Task: estimate the LAK on r2SCAN geometries result for an In atom (bonded to 4 O; to 5 O without the defect; 2.46 Å from the defect) at an O vacancy (charge +2; the missing O was bonded to 2 In and 1 Ga; nearest metals Ga at 2.1 Å, In at 2.5 Å, In at 2.5 Å, Ga at 2.6 Å and Ga at 3.3 Å) in InGaZnO4 in the amorphous state (remark: such values missed their lab check, which had only other elements; a learned potential made the glass).
Answer: QCC C_Q for In-115 -171 MHz